Computed values

Crystal, Case, Theory, Remark, Result
"fluorinated monoclinic ZrO2(-111), with 18.0 F per nm²", "ligand transfer F* + BCl3 → Cl* + BFCl2, which hands Cl to a top Zr atom (originally bonded to 5 F and 3 O; already with 2 Cl in place of as many F), 1.33 nm² cell", rev-vdW-DF2//r2SCAN+rVV10, "not checked against measurements; the starting surface has a lower form; the surface is metastable, as it has a lower form", "pre-reaction adsorption energy, negative for a bound state -0.39 eV"
the gas-phase ligand exchange SiH(CH3)3 + Al(CH3)3 → Si(CH3)4 + AlH(CH3)2, -, transition-state theory with Eckart tunneling on CCSD(T)//ωB97X-D3(BJ), not checked against measurements, log10 of the high-pressure-limit rate constant (cm³ molecule⁻¹ s⁻¹) at 100 °C -29.1; log10 of the high-pressure-limit rate constant (cm³ molecule⁻¹ s⁻¹) at 200 °C -26.2; log10 of the high-pressure-limit rate constant (cm³ molecule⁻¹ s⁻¹) at 300 °C -24.2; log10 of the high-pressure-limit rate constant (cm³ molecule⁻¹ s⁻¹) at 400 °C -22.8
single titanium adatom at a close-packed step of Cu(100), -, transition-state theory on RPBE with r2SCAN+rVV10's prefactor, the same calculation in r2SCAN+rVV10 missed its lab check on barriers, terrace site-to-site jump frequency per path at 25 °C 69000 s⁻¹; terrace site-to-site jump frequency per path at 100 °C 2.4e+06 s⁻¹; terrace site-to-site jump frequency per path at 250 °C 1.4e+08 s⁻¹; terrace site-to-site jump frequency per path at 400 °C 1.3e+09 s⁻¹
gaseous Ni(SiH3)Cl, -, ωB97M-V//ωB97X-D3(BJ), -, ground-state spin multiplicity (2S+1) 3